Calculated properties

| Crystal | Symmetry | Theory | Remark | Heat of formation [eV/atom] | measured |
|---|---|---|---|---|---|
| MgAg3Ga3 | R-3m | HSE06 | doubtful: it includes the strain energy of another functional's geometry | 0.00 | - |
| CsCl-type potassium fluoride | - | LDA | doubtful: it includes the strain energy of another functional's geometry | -2.82 | KF (Fm-3m): formation enthalpy -567.3 kJ/mol, or -2.94 eV/atom (298 K) |
| tetragonal In<sub>2</sub>CuAuTe<sub>4</sub> | #82 | PBEsol | - | -0.19 | - |
| rhombohedral HfLaAs<sub>2</sub> | #166 | r2SCAN | - | -1.49 | - |
| rhombohedral ordered In<sub>0.25</sub>Ga<sub>0.75</sub>As<sub>0.25</sub>Sb<sub>0.75</sub> | #160 | PBEsol | - | -0.11 | - |
| tetragonal GaAg<sub>3</sub>Pd<sub>4</sub> | #139 | HSE06 | doubtful: it includes the strain energy of another functional's geometry | -0.36 | - |
| Ti2I5Br | Amm2, #38 | r2SCAN-L | doubtful: it includes the strain energy of another functional's geometry | -1.15 | - |
| tetragonal Mo<sub>3</sub>Nb<sub>5</sub> | #123 | r2SCAN+D3(BJ)-ATM | doubtful: it includes the strain energy of another functional's geometry | -0.12 | - |